First-principles data

According to HSE, the monoclinic CoCu5Al4 (010) surface (C2/m) (7.9 Å thick film) (remark: doubtful) has a spin polarization near the Fermi level of -5.47 %.
At the r²SCAN level, a neutral V vacancy (next to 6 S) in W2V2S7Se (P3m1) (36-atom cell) (remark: doubtful) shows a spin polarization near the Fermi level of -5.35 % and a total magnetization of the cell of 3.556 μB.
According to DFT-LDA, lead incorporated on the tin sublattice in orthorhombic MnZnSnO4 (Imma) (1/4 substitution) (remark: doubtful: the cell may not be fully relaxed) has a spin polarization near the Fermi level of 3.27 %, a total magnetization of the cell of 0.158 μB and a largest atomic spin magnetic moment of 3.848 μB.
According to MS-B86bl, a 2D slab of monoclinic SnTaVS6 (Cm) (1L) has a spin polarization near the Fermi level of 85.51 % and a largest atomic spin magnetic moment of 1.652 μB.
According to HSE12s, the trigonal NiCu5 (11-20) surface (P-3m1) (3.8 Å thick film) has a spin polarization near the Fermi level of -1.32 % and a largest atomic spin magnetic moment of 1.029 μB.
At the GGA-PBEsol level, the monoclinic FeCr2Se4 (110) surface (C2/m) (6.8 Å thick film) shows a spin polarization near the Fermi level of 16.26 % and a largest atomic spin magnetic moment of 2.869 μB.
At the OFR2 level, cubic Cs2KVCl6 (Fm-3m) shows a spin polarization near the Fermi level of 100 % and a largest atomic spin magnetic moment of 1.844 μB.
At the r²SCAN level, tin incorporated on the aluminum sublattice in manganese aluminium boride MAB phase (Cmmm) (1/5 substitution) (remark: doubtful: the cells may be in different spin or electronic states, so their differences needn't come from the stated change) shows a spin polarization near the Fermi level of 20.78 %, a total magnetization of the cell of 5.904 μB and a largest atomic spin magnetic moment of 0.947 μB.
According to r2SCAN+rVV10, iron incorporated on the chromium sublattice in orthorhombic CrAu5 (Cmmm) (1/4 substitution) (remark: doubtful) has a spin polarization near the Fermi level of 13.75 %.
According to GGA-PBEsol, a neutral cobalt monovacancy in tetragonal MnCo2Si (P4/mmm) (32 atoms per supercell) (remark: doubtful: the average over energy may be far from the value at the Fermi level itself, and can even change the other way) has a spin polarization near the Fermi level of 58.02 %.
According to r²SCAN, the (110) surface of EuHg (Pm-3m) (10.7 Å film) has a spin polarization near the Fermi level of 27.56 % and a largest atomic spin magnetic moment of 7.023 μB.
According to r²SCAN, the hexagonal VSn2 (0001) surface (P6_222) (4.9 Å thick film) has a spin polarization near the Fermi level of 25.47 % and a largest atomic spin magnetic moment of 3.030 μB.
According to MVS, the L12 CrPt3 (111) surface (8.9 Å thick film) has a spin polarization near the Fermi level of 42.76 % and a largest atomic spin magnetic moment of 3.700 μB.
At the HSE level, germanium incorporated on the antimony sublattice in hexagonal EuCuSb (P6_3/mmc) (1/8 substitution) shows a spin polarization near the Fermi level of 27.79 %, a total magnetization of the cell of 55.94 μB and a largest atomic spin magnetic moment of 6.981 μB.
At the r²SCAN level, the (010) surface of CoCu2Al4 (Cm) (4.1 Å film) (remark: doubtful) shows a spin polarization near the Fermi level of -2.07 %.
According to HSE06+D3(BJ), monoclinic Hf2VS4Te2 (C2/m) has a spin polarization near the Fermi level of 42.12 % and a largest atomic spin magnetic moment of 1.779 μB.
At the GGA-PBEsol level, iron incorporated on the iridium sublattice in hexagonal Ca5Ir3O12 (P-62m) (1/6 substitution) shows a spin polarization near the Fermi level of 4.06 %, a total magnetization of the cell of 2.027 μB and a largest atomic spin magnetic moment of 3.102 μB.
According to r²SCAN, silicon incorporated on the aluminum sublattice (site 1 of 4) in trigonal NiCu5Al4 (P3m1) (6.25% Si doping) has a spin polarization near the Fermi level of -19.62 % and a largest atomic spin magnetic moment of 0.414 μB.
According to GGA-PBEsol, the (001) surface of FePt2 (I41/amd) (5.7 Å film) (remark: doubtful) has a spin polarization near the Fermi level of -29.41 %.
At the DFT-LDA level, the (110) surface of MnAu2Ga (Fm-3m) (4.5 Å film) (remark: doubtful) shows a spin polarization near the Fermi level of -11.13 %.
At the GGA-PBEsol level, Co substituting for Cu (next to 6 Cu, 3 Ni and 3 Pt) in PtNi2Cu4 (R3m) (25% Co) (remark: doubtful) shows a spin polarization near the Fermi level of -41.76 % and a total magnetization of the cell of 2.571 μB.
At the GGA-PBEsol level, the Heusler TiCo2Sn (110) surface (Fm-3m) (8.5 Å thick film) (remark: doubtful) shows a spin polarization near the Fermi level of 4.98 %.
At the GGA-PBEsol level, the (110) surface of MnAgAl2 (P4/mmm) (3.9 Å film) shows a spin polarization near the Fermi level of -24.42 % and a largest atomic spin magnetic moment of 3.067 μB.
At the HSE level, the tetragonal Fe3CoNi (110) surface (P4mm) (3.5 Å thick film) (remark: doubtful) shows a spin polarization near the Fermi level of -8.94 %.
At the GGA-PBEsol level, a neutral interstitial copper atom in cubic Cs2KTiF6 (Fm-3m) (30 atoms per supercell) (remark: doubtful) shows a spin polarization near the Fermi level of 50.11 % and a total magnetization of the cell of 1.37 μB.
According to GGA-PBEsol, oxygen incorporated on the fluorine sublattice in rhombohedral SrMoF6 (R-3) (4.17% O doping) has a spin polarization near the Fermi level of 99.95 %, a total magnetization of the cell of 7 μB and a largest atomic spin magnetic moment of 1.234 μB.
According to HSE, the rhombohedral Co2NiAl4 (11-20) surface (R3m) (4.1 Å thick film) (remark: doubtful) has a spin polarization near the Fermi level of 5.57 %.
At the GGA-PBEsol level, manganese incorporated on the palladium sublattice in cubic PdAl2 (Fm-3m) (1/16 substitution) shows a spin polarization near the Fermi level of -6.12 % and a largest atomic spin magnetic moment of 2.265 μB.
At the GGA-PBEsol level, the orthorhombic Co3Si (001) surface (Cmcm) (10.9 Å thick film) (remark: doubtful) shows a spin polarization near the Fermi level of -33.77 %.
At the r²SCAN level, orthorhombic FeCoPt2O6 (Cmmm) shows a spin polarization near the Fermi level of -94.81 % and a largest atomic spin magnetic moment of 3.871 μB.
At the DFT-LDA level, cubic Fe11Si5 (Pm-3m) (remark: doubtful: the average over energy may be far from the value at the Fermi level itself, and can even change the other way) shows a spin polarization near the Fermi level of 27.27 %.
At the r²SCAN level, rhodium incorporated on the nickel sublattice in rhombohedral LaNiO3 (R-3c) (12.5% Rh doping) (remark: doubtful) shows a spin polarization near the Fermi level of 63.68 % and a total magnetization of the cell of 7.001 μB.